DFT results

compound; system; method; remark; segregation energy from a substitutional site in bulk HfO2 (negative if bound) [eV]
Zr substituting for Hf at the (011) twin boundary in monoclinic HfO2; substituting for Hf 3.6 Å from the boundary plane, charge 0, one solute atom per 1.13 nm²; DFT (r2SCAN); not checked against measurements; -0.02